DFT results

Q: What does HSE06 ΔSCF on r2SCAN+rVV10 geometries give for a surface Al atom (bonded to 3 O, and to C of the adsorbate; 0.4 Å above the adsorbate-free surface's top heavy atom; one of 2 alike) beside intact adsorbed AlMe2Cl on bare α-Al2O3 (0001) substrate (coverage 0.73 per nm²) (remark: its lab check passed, but had no case like this)?
A: The Al 2p3/2 binding energy shift relative to the substrate peak is 0.29 eV.

Q: What does RPBE ΔSCF on r2SCAN+rVV10 geometries give for a surface Al atom (bonded to 6 Ru and 2 Al, and to F of the adsorbate; 0.1 Å above the adsorbate-free surface's top heavy atom) beside reacted SF6 (split into F3S (on Ru), 2 × F (on Al and Ru) and F (on Al)) on pristine RuAl(110) (coverage 1.00 per nm²) (remark: its lab check passed, but had no case like this; other products may be lower)?
A: The Al 2p3/2 binding energy shift relative to the substrate peak is 0.62 eV.

Q: What does PBEsol ΔSCF on r2SCAN+rVV10 geometries give for a surface Al atom (bonded to 3 N, and to O of the adsorbate; level with the adsorbate-free surface's top heavy atom) beside intact adsorbed acetic acid on pristine AlN(10-10) (coverage 1.08 per nm²) (remark: its lab check passed, but had no case like this; at best metastable, as a reacted form is lower)?
A: The Al 2p3/2 binding energy shift relative to the substrate peak is 0.49 eV.

Q: What does r2SCAN ΔSCF on r2SCAN+rVV10 geometries give for a surface Al atom (bonded to 6 Ni and 3 Al, and to O of the adsorbate; 0.2 Å above the adsorbate-free surface's top heavy atom; one of 2 alike) beside intact adsorbed CO2 on pristine NiAl(110) (coverage 1.08 per nm²) (remark: its lab check passed, but had no case like this; at best metastable, as a reacted form is lower)?
A: The Al 2p3/2 binding energy shift relative to the substrate peak is 0.59 eV, the Al 2p3/2 CLS in the initial-state approximation, relative to the substrate peak is 0.57 eV and the final-state (screening) contribution to the Al 2p3/2 binding energy shift from the substrate line is 0.02 eV.